First-principles data

1. rhombohedral Sc8C3N (R-3m), neutral scandium-site vacancy (V(Sc)) (next to 2 C and 1 N), 24-atom cell: LDA electronic density of states near the Fermi level (within about 0.4 eV) 0.782 states/eV per atom